| formula | measured | functional | calculated direct band gap [eV] |
|---|---|---|---|
| layered perovskite Na2La2Ti3O10 | band gap 3.5 eV (powder) | r²SCAN | 2.719 |